Q: What does PBE, intrinsic part, bands filled at 300 K give for iron osmium oxide (FeOsO4) (Cmmm) (axis: c)?
A: The anomalous Hall conductivity is 101 S/cm and the anomalous Nernst conductivity is 0.55 A/(m K).